- gas-phase reaction [Cu(Me-amd)]2 → 2 Cu(Me-amd), Me-amd: N,N'-dimethylacetamidinato: ωB97M(2)//PBE0-D3(BJ) (remark: not checked against measurements) dissociation enthalpy at 298 K 447.9 kJ/mol